Computed values

compound, system, method, remark, result
amorphous Ga2O3, "O vacancy (charge +1; the missing O was bonded to 3 Ga; nearest metals Ga at 1.7 Å, Ga at 2.1 Å, Ga at 2.4 Å, Ga at 3.2 Å and Ga at 3.4 Å)", DFT-HSE06, not checked against measurements; a learned potential made the glass, energy relative to the average of the states with one more and one fewer electron (positive means this form is never stable) 0.52 eV
hafnon (HfSiO4), "interstitial H atom (H_i), charge +1, C1 symmetry, local vibrational mode: the 2nd highest of 4, a bend or wag of H across its bond to O", DFT-r2SCAN, -, change in harmonic vibrational frequency on ¹⁸O labelling of one ¹⁶O lying 1.00 Å from the H of the defect -3.2 cm^-1
solution-phase equilibrium [Ca(H2PO4)(H2O)7]⁺ ⇄ [Ca(HPO4)(H2O)7] + H⁺ (solvent: water), "ligand, in any protonation state: phosphate", ωB97M-V/SMD//B3LYP-D4 with no outer waters and a literature proton hydration energy, this method missed its lab check; the method's mean absolute error on like measurements is 4.1 log units, −log K_a at 25 °C 5.2; standard reaction free energy ΔG° at 25 °C 29.6 kJ/mol
"dissociative electron ionisation of an isolated TaCl4(OH) molecule into TaCl4⁺, neutral OH and 2 outgoing electrons", -, PBE0-D3(BJ)//ωB97X-D3(BJ), not checked against measurements, thermochemical reaction threshold ΔE(0 K) 11.40 eV